Computed values

compound	case	method	remark	bond dissociation energy at 0 K [eV]
loss of CO from RhCl(CO)$_{3}$ to give RhCl(CO)$_{2}$ in the gas phase	-	CCSD(T)//ωB97X-D3(BJ)	not checked against measurements	1.33
gas-phase dissociation Cu(acac)(PMe3) → Cu(acac) + PMe3	acac: acetylacetonato	r2SCAN-D4//ωB97X-D3(BJ)	not checked against measurements	2.11
gas-phase dissociation BMe2(hfac) → BMe(hfac) + CH3	hfac: hexafluoroacetylacetonato	PBE0-D3(BJ)//ωB97X-D3(BJ)	not checked against measurements	1.57
gas-phase dissociation CoFCl(tmeda) → CoFCl + tmeda	tmeda: tetramethylethylenediamine	ωB97M-V//ωB97X-D3(BJ)	not checked against measurements	2.32
gas-phase dissociation ZnMePh → ZnPh + CH3	-	CCSD(T)//ωB97X-D3(BJ)	not checked against measurements	3.22
the gas-phase dissociation PMe2(NiPr2) → PMe2 + NiPr2	-	r2SCAN-D4//ωB97X-D3(BJ)	not checked against measurements	2.56
gas-phase dissociation As(NEt2)2(OH) → As(NEt2)(OH) + NEt2	-	B2GP-PLYP-D3(BJ)//ωB97X-D3(BJ)	not checked against measurements	2.52
cleavage of the W(CO)$_{5}$–pyridine dative bond in gas-phase W(CO)$_{5}$(py), giving W(CO)$_{5}$ + pyridine	py: pyridine	r2SCAN-D4//ωB97X-D3(BJ)	not checked against measurements	1.70
cleavage of the NbF$_{5}$–pyridine dative bond in gas-phase NbF$_{5}$(py), giving NbF$_{5}$ + pyridine	py: pyridine	r2SCAN-D4//ωB97X-D3(BJ)	not checked against measurements	1.28
gas-phase dissociation SePh2 → SePh + Ph	-	PBE0-D3(BJ)//ωB97X-D3(BJ)	not checked against measurements	3.00
loss of NiPr$_{2}$ from PCl$_{2}$(NiPr$_{2}$) to give PCl$_{2}$ in the gas phase	-	PBE0-D3(BJ)//ωB97X-D3(BJ)	not checked against measurements	2.95
gas-phase dissociation Mo(CO)5(py) → Mo(CO)4(py) + CO	py: pyridine	B2GP-PLYP-D3(BJ)//ωB97X-D3(BJ)	not checked against measurements	1.63
the gas-phase dissociation Co(CO)(NO)(thf) → Co(CO)(thf) + NO	thf: tetrahydrofuran	r2SCAN-D4//ωB97X-D3(BJ)	not checked against measurements	2.34
the gas-phase dissociation Cu(acac)(C2Me2) → Cu(acac) + MeC≡CMe	C2Me2: 2-butyne, acac: acetylacetonato	B2GP-PLYP-D3(BJ)//ωB97X-D3(BJ)	not checked against measurements	1.75
gas-phase dissociation LaH(tBu)2 → La(tBu)2 + H	-	ωB97M-V//ωB97X-D3(BJ)	not checked against measurements	3.04
the gas-phase dissociation GeH2(NMe2)2 → GeH2(NMe2) + NMe2	-	CCSD(T)//ωB97X-D3(BJ)	not checked against measurements	3.10
gas-phase dissociation CoCp(vtms) → CoCp + SiMe3(vinyl)	vtms: vinyltrimethylsilane	ωB97M-V//ωB97X-D3(BJ)	not checked against measurements	1.87
homolysis of the NbF$_{4}$(py)–F bond in gas-phase NbF$_{5}$(py)	py: pyridine	ωB97M-V//ωB97X-D3(BJ)	not checked against measurements	5.35
gas-phase dissociation AcOtBu → OtBu + CH3CO	parent molecule: tert-butyl acetate	CCSD(T)//ωB97X-D3(BJ)	not checked against measurements	4.24
gas-phase dissociation TaCl3(OiPr)2 → TaCl2(OiPr)2 + Cl	-	B2GP-PLYP-D3(BJ)//ωB97X-D3(BJ)	not checked against measurements	4.33
gas-phase dissociation Zr(OMe)3(OSiMe3) → Zr(OMe)2(OSiMe3) + OCH3	-	PBE0-D3(BJ)//ωB97X-D3(BJ)	not checked against measurements	4.69
the gas-phase dissociation CrO2H(NMe2) → CrO2H + NMe2	-	ωB97M-V//ωB97X-D3(BJ)	not checked against measurements; unsure, as CCSD(T) disagrees; the double hybrid and the other functionals disagree	3.07
reaction FeI(CO)$_{3}$(g) → Fe(CO)$_{3}$(g) + I(g)	-	CCSD(T)//ωB97X-D3(BJ)	not checked against measurements; some of this molecule's thresholds have a large triples correction; a ground state's spin is unsure; spin-contaminated	2.54
gas-phase dissociation SnMe2(iPr) → SnMe2 + iPr	-	CCSD(T)//ωB97X-D3(BJ)	not checked against measurements	1.38